| compound | symmetry | case | functional | remark | result | expt. |
|---|---|---|---|---|---|---|
| Si₃C₅ | - | sheet, under an in-plane biaxial strain of +1.6% | MACE-MPA-0+D3(BJ) (machine-learned potential) | - | E_strain 7.107 meV/atom; mean in-plane stress (σ_xx + σ_yy)/2 (negative in compression) 3.655 N/m | - |
| SrLiSn | P63/mmc | +1.5% biaxial strain in the (0001) plane | MACE-MPA-0 (machine-learned potential) | - | E_strain 2.967 meV/atom; half-trace of the in-plane stress tensor (compression negative) 1.072 GPa | - |
| BaPbOS | #160 | - | PBE | without LO-TO splitting | ω_max(Γ) 285 cm⁻¹ | - |
| GaAl₂N₂As | #8 | - | LDA | - | electronic DOS in a window of about ±0.4 eV centered on the Fermi energy 0.090 states/eV per atom | - |
| 3R-molybdenum diselenide | - | (0001)-plane biaxial strain: -0.75% | GFN1-xTB (tight binding) | doubtful: it relaxed to a cell whose proportions differ from the given one's by over 8% | average electron effective mass 0.95 m₀ | MoSe2 (P63/mmc): electron mass = 0.8 m_e (monolayer) |
| HfZrTaSe6 | - | sheet, -0.75% biaxial strain in its plane | PBEsol | - | mean nearest-neighbor separation 2.612 angstrom; out-of-plane distance between the outermost atoms 3.280 angstrom; minimum first-shell coordination distance d_min of Ta 2.579 angstrom; longest Ta bond length in the first coordination shell 2.595 angstrom | - |
| intermetallic NiGa₄ | #139 | - | PBE | - | calculated E_gap 0.00 eV | - |
| Ca3PbO | Pm-3m | on the lattice of Ba3PbO | WC | - | bulk modulus B_0 6 GPa | - |